First-principles data

the gas-phase ion-pair formation e⁻ + BMe2(NMe3) → BMe(NMe3)⁺ + CH3⁻ + e⁻ was studied in B2GP-PLYP-D3(BJ)//ωB97X-D3(BJ) (remark: not checked against measurements), where its thermochemical threshold at 0 K equals 8.81 eV.
dissociative electron capture by gaseous NbFCl to give NbF⁻ and atomic chlorine was studied in ωB97M-V//ωB97X-D3(BJ) (remark: not checked against measurements; a ground state's spin is unsure), where its thermochemical threshold at 0 K equals 4.17 eV.
the gas-phase dissociative ionization e⁻ + HfBr2 → HfBr + Br⁺ + 2 e⁻ was studied in CCSD(T)//ωB97X-D3(BJ) (remark: not checked against measurements; includes a large, rough spin-orbit shift), where its thermochemical threshold at 0 K equals 16.18 eV.
the gas-phase dissociative ionization e⁻ + PdCpF → PdCp + F⁺ + 2 e⁻ was studied in ωB97M-V//ωB97X-D3(BJ) (remark: not checked against measurements; a ground state's spin is unsure; a structure keeps a stray imaginary mode), where its thermochemical threshold at 0 K equals 21.01 eV.
Within PBE0-D3(BJ)//ωB97X-D3(BJ), the gas-phase dissociative electron attachment e⁻ + ZnMe(OH) → Zn(OH) + CH3⁻ (remark: not checked against measurements) is found to have a thermochemical threshold at 0 K of 3.21 eV.
the gas-phase dissociative electron attachment e⁻ + SiMe3(NEtMe) → SiMe3 + NEtMe⁻ was studied in r²SCAN-D4//ωB97X-D3(BJ) (remark: not checked against measurements), where its thermochemical threshold at 0 K equals 3.16 eV.
the gas-phase dissociative ionization e⁻ + TiCpBr2 → TiBr2⁺ + Cp + 2 e⁻ was studied in PBE0-D3(BJ)//ωB97X-D3(BJ) (remark: not checked against measurements), where its thermochemical threshold at 0 K equals 11.95 eV.
Within r²SCAN-D4//ωB97X-D3(BJ), the process e⁻ + BCl(OH)₂ → BCl(OH) + OH⁻ (dissociative attachment, gas phase) (remark: not checked against measurements) is found to have a thermochemical threshold at 0 K of 4.42 eV.
Within B2GP-PLYP-D3(BJ)//ωB97X-D3(BJ), the gas-phase dissociative electron attachment e⁻ + Pt(CO)3(NH3) → Pt(CO)2(NH3)⁻ (as loosely held pieces) + CO (remark: not checked against measurements) is found to have a thermochemical threshold at 0 K of 0.15 eV.
the electron-induced loss of a singly charged oxygen cation from gas-phase RuOCl leaving neutral RuCl and 2 free electrons was studied in PBE0-D3(BJ)//ωB97X-D3(BJ) (remark: not checked against measurements; a ground state's spin is unsure), where its thermochemical threshold at 0 K equals 18.42 eV.
Within PBE0-D3(BJ)//ωB97X-D3(BJ), the O₂CH⁻ + Al DEA channel of gaseous Al(O₂CH) (remark: not checked against measurements) is found to have a thermochemical threshold at 0 K of 1.82 eV.
dissociative electron capture by gaseous InCl₃(OH₂) to give InCl₂(OH₂) + Cl⁻ was studied in r²SCAN-D4//ωB97X-D3(BJ) (remark: not checked against measurements), where its thermochemical threshold at 0 K equals 0.20 eV.
Within ωB97M-V//ωB97X-D3(BJ), dissociative electron capture by gaseous VOBr₂ to give VBr₂ + O⁻ (remark: not checked against measurements; unsure, as CCSD(T) disagrees) is found to have a thermochemical threshold at 0 K of 3.97 eV.
Within r²SCAN-D4//ωB97X-D3(BJ), the gas-phase dissociative ionization e⁻ + WF2(OH) → WF2⁺ + OH + 2 e⁻ (remark: not checked against measurements; a ground state's spin is unsure) is found to have a thermochemical threshold at 0 K of 12.86 eV.
dissociative electron capture by gaseous SiHFBrI to give SiHBrI + F⁻ was studied in r²SCAN-D4//ωB97X-D3(BJ) (remark: not checked against measurements), where its thermochemical threshold at 0 K equals 2.95 eV.
Within r²SCAN-D4//ωB97X-D3(BJ), the gas-phase dissociative ionization e⁻ + IrCp(CO)(SMe2) → IrCp(SMe2)⁺ + CO + 2 e⁻ (remark: not checked against measurements) is found to have a thermochemical threshold at 0 K of 9.08 eV.